r²SCAN+rVV10 predicts that H2 adsorbed on a full inhibitor layer of butanal (bound by butanal → C4H7O* + ½ H2; 5.6 per nm²) on bare (100) face of TiN (A = 1.78 nm² per cell) has a shortest H–Ti distance between the molecule and the surface (H in the molecule, Ti in the surface) of 2.08 Å and a sum of the Bader net atomic charges over the adsorbed molecule of 0.00 e.